Po (311) surface [Pm$\bar{3}$m, No. 221], 11.9 Å thick
functional: HSE06
near-Fermi-level density of states (DOS, window half-width ≈ 0.2 eV): 0.424 states/eV per atom

GaIn$_{3}$N$_{2}$As$_{2}$ [Cm, No. 8], In$_\text{Ga}^{×}$, 48-site supercell
functional: r²SCAN50
computed width of the largest electronic gap close to E$_{F}$: 1.355 eV
computed occupied-unoccupied gap: 1.355 eV

Pd$_{2}$Mo [I4/mmm, No. 139]
functional: LDA+U
near-Fermi-level density of states (DOS, window half-width ≈ 0.4 eV): 0.759 states/eV per atom

Ba2MgSeO6 [Fm-3m]
functional: LDA
remark: doubtful
harmonic mean of the directional hole effective masses: 1.400 m₀

Cu$_{2}$YLaO$_{2}$Te$_{2}$ [P4mm, No. 99]
functional: r2SCAN
lattice parameter a: 4.080 Å
unit-cell parameter c: 9.395 Å

Sn$_{4}$Cu$_{2}$Ni (001) surface [C2/m, No. 12], 15.4 Å thick
functional: HSE12
remark: doubtful
work function: 4.13 eV

Al$_{2}$CaB$_{2}$O$_{7}$ [R$\bar{3}$c, No. 167]
functional: PBEsol
V/N: 13.1 Å³/atom

Co$_{5}$NiPt$_{4}$ [Cmmm, No. 65]
functional: r²SCAN+rVV10
ΔE$_{f}$: -0.12 eV atom⁻¹

Ac$_{2}$S$_{2}$Te (11$\bar{2}$0) surface [P$\bar{3}$m1, No. 164], 9.7 Å thick
functional: PET-OMat-S (machine-learned potential)
E$_{surf}$: 0.58 J/m^2

UOS [P4/nmm]
functional: PBEsol+U
remark: doubtful: so small a gap may close between the k-points
computed energy gap: 0.05 eV

Al$_{15}$Mn$_{16}$As [Fm$\bar{3}$m, No. 225]
functional: r2SCAN
lattice parameter a: 12.13 Å

beta-B$_{3}$Si, Pd$_\text{B}$ (site 2 of 4), 1-in-24 replacement
functional: r²SCAN+rVV10
substitution energy E$_{sub}$: 4.21 eV

Pd$_{2}$BaSb$_{2}$ [P4/nmm, No. 129], As$_\text{Sb}$ (4-fold site), 1-in-12 replacement
functional: mBEEF
near-Fermi-level density of states (DOS, window half-width ≈ 0.4 eV): 0.501 states/eV per atom

InHf$_{2}$Te$_{4}$ [P2/m, No. 10], Ti$_\text{Hf}$ (site 1 of 2), 1-in-8 replacement
functional: r²SCAN+SOC
remark: doubtful: it includes the strain energy of another functional's geometry
substitution energy E$_{sub}$: 0.34 eV

SnTlFe$_{2}$O$_{6}$ [R3, No. 146], Co$_\text{Fe}$ (site 2 of 2), 1-in-8 replacement
functional: HSE06
highest spin moment of any atom: 4.085 μ_B

chalcopyrite BeGeAs$_{2}$ (110) surface, 7.6 Å thick
functional: r2SCAN
computed smallest direct gap: 1.195 eV